According to rev-vdW-DF2, the reaction Hf(CH3O)(MeCp)2(CH3)(NH2)* → Hf(CH3O)(MeCp)2(NH2)* + CH3* on Hf/N-terminated HfN(100) (remark: this method puts whole depositions too far uphill) has a reaction energy for separately adsorbed reactants and products of -1.14 eV.